Simulation summary

(100)-oriented polar orthorhombic HfO2 surface in Pca21, 5.2 Å thick layer by HSE06@PBE (remark: doubtful: a label or description may not fit the structure that was computed) => E_vac − E_CBM 2.73 eV [experiment: HfO2 (phase not stated): electron affinity 2.7 eV]
Mg3RuC4 in Immm, (100) surface, 8.5 Å film by PW91 (remark: doubtful: it includes the strain energy of another functional's geometry) => surface energy 1.21 J/m2